First-principles data

| compound | space group | theory | result |
|---|---|---|---|
| Li2 Mn3 O7 | No. 2 | r²SCAN+U | formation energy -2.02 eV/atom |
| Ga4 La1 Rh1 Ru2 | No. 166 | DFT (r2SCAN) | resistivity times mean free path along worst axis 31.9 ×10⁻¹⁶ Ω m² |
| Pt1 Se6 Ta2 | No. 12 | r²SCAN+rVV10 | electrons per atom (filled shells, Pt 5d) 8.4; band centre from the Fermi level (filled shells, Pt 5d) -4.06 eV; electrons per atom (filled shells, Ta 5d) 3.8; electrons per atom (filled shells, Se 4p) 4.3; band centre from the Fermi level (filled shells, Se 4p) -3.41 eV |
| H2 Pb1 Sr3 | No. 63 | r²SCAN+rVV10 | mean electron effective mass 0.26 m_e |
| Al1 Hf5 In4 | No. 123 | DFT (r2SCAN) | electrons per atom (filled shells, Hf 5d) 3.1; band centre from the Fermi level (filled shells, Hf 5d) -1.82 eV; electrons per atom (filled shells, In 5s) 1.0; band centre from the Fermi level (filled shells, In 5s) -6.37 eV; electrons per atom (filled shells, In 5p) 2.3; band centre from the Fermi level (filled shells, In 5p) -3.18 eV |
| MgNb2O6 | P21/c | DFT (r2SCAN) | elastic constant (C44) 49.0 GPa; elastic constant (C55) 79.9 GPa; elastic constant (C66) 66.4 GPa; elastic constant (C15) -15.8 GPa; elastic constant (C25) -10.2 GPa; elastic constant (C35) -7.3 GPa |
| Au3 Pd13 | No. 38 | DFT (r2SCAN) | states at Fermi level with spin-orbit coupling 1.41 per eV per atom |
| TlFeO2Br2 | Pmm2 | r²SCAN+U+rVV10 | computed least direct gap 1.98 eV; computed band gap with spin-orbit coupling 1.67 eV |